First-principles data

When MgNiP2O7 (P-1, No. 2) (T = 600 K) is calculated with r2SCAN+U, the lattice thermal conductivity within one 100 nm grain (a) is 2.4 W/(m K), the lattice thermal conductivity within one 100 nm grain (b) is 2.9 W/(m K) and the lattice thermal conductivity within one 100 nm grain (c) is 2.7 W/(m K).
We ran DFT-r2SCAN on corundum-type In2O3 (R-3c) and found that its electron Frohlich coupling is 0.879, its electron polaron binding is 60 meV, its electron polaron mass is 0.22 m_e and its mean longitudinal polar phonon is 68 meV.
We ran HSE06 + spin-orbit coupling on free carriers (electrons) in pyrite-type zinc diselenide and found that its highest power factor over relaxation time (300 K) is 21 ×10¹⁰ W/(m K² s), its highest power factor over relaxation time (600 K) is 50 ×10¹⁰ W/(m K² s) and its highest power factor over relaxation time (900 K) is 72 ×10¹⁰ W/(m K² s).
When free carriers (electrons) in ScAl(BO3)2 (R-3, No. 148) is calculated with HSE06 + spin-orbit coupling, the highest power factor over relaxation time (300 K) is 19 ×10¹⁰ W/(m K² s), the highest power factor over relaxation time (600 K) is 31 ×10¹⁰ W/(m K² s) and the highest power factor over relaxation time (900 K) is 33 ×10¹⁰ W/(m K² s).
We ran r2SCAN+U on YCr(BO3)2 (R-3, No. 148) and found that its rms displacement along one axis at 0 K (Y) is 0.037 Å, its rms displacement along one axis at 0 K (Cr) is 0.036 Å, its rms displacement along one axis at 0 K (B) is 0.051 Å and its rms displacement along one axis at 0 K (O) is 0.054 Å.
We ran r2SCAN and r2SCAN+rVV10 on BiScS2 (P1, No. 1) and found that its static permittivity is 21.0.
When free carriers (electrons) in Sr3In4Pb (Cmcm, No. 63) is calculated with r2SCAN + spin-orbit coupling (remark: The undoped crystal's own electrons and holes change the coefficient by 10 μV/K or more up to 10²¹ per cm³ at 300 K, up to 10²¹ at 600 K and up to 10²¹ at 900 K, and the second set's often at heavier doping and lower temperature too. Those values, of which some even have their sign reversed, hang on the overlap, and on giving electrons and holes the same relaxation time. r2SCAN can close a real gap. HSE06 gives these bands no gap), the Seebeck coefficient at 600 K (doping 1e+18 per cm³) is 3 μV/K, the Seebeck coefficient at 600 K (doping 1e+19 per cm³) is 3 μV/K, the Seebeck coefficient at 600 K (doping 1e+20 per cm³) is 1 μV/K and the Seebeck coefficient at 600 K (doping 1e+21 per cm³) is -18 μV/K.
When ordered ZnTe0.2Se0.8 (I-4m2, No. 119) is calculated with r2SCAN + spin-orbit coupling, the undoped Seebeck coefficient (900 K) is -564 μV/K.